First-principles data

We ran r2SCAN meta-GGA on Mg2IrZn3 intermetallic (space group R-3m) and found that its field gradient Vzz (Mg) is 1.30 ×10²¹ V/m², its field gradient's asymmetry (Mg) is 0.00, its quadrupole coupling size (Mg) is 6.27 MHz, its highest NQR line (Mg) is 1.88 MHz, its field gradient Vzz (Zn) is -10.8 ×10²¹ V/m² and its field gradient's asymmetry (Zn) is 0.12. We ran r2SCAN meta-GGA on BaGeSi3O9 (space group P-6c2) and found that its field gradient Vzz (Ba) is 16.9 ×10²¹ V/m², its field gradient's asymmetry (Ba) is 0.00, its quadrupole coupling size (Ba) is 96.4 MHz, its highest NQR line (Ba) is 48.2 MHz, its field gradient Vzz (Ge) is -0.85 ×10²¹ V/m² and its field gradient's asymmetry (Ge) is 0.00. When manganese rhodium oxide (MnRhO4) (space group P21/c) is calculated with r2SCAN+U, the field gradient Vzz (Mn) is 1.94 ×10²¹ V/m², the field gradient's asymmetry (Mn) is 0.45, the quadrupole coupling size (Mn) is 15.5 MHz, the highest NQR line (Mn) is 4.48 MHz, the field gradient Vzz (Rh) is -8.10 ×10²¹ V/m² and the field gradient's asymmetry (Rh) is 0.43. We ran r2SCAN meta-GGA on VAlAsO (space group P4/nmm) and found that its field gradient Vzz (V) is 1.47 ×10²¹ V/m², its field gradient's asymmetry (V) is 0.00, its quadrupole coupling size (V) is 1.85 MHz, its highest NQR line (V) is 0.396 MHz, its field gradient Vzz (Al) is 2.91 ×10²¹ V/m² and its field gradient's asymmetry (Al) is 0.00.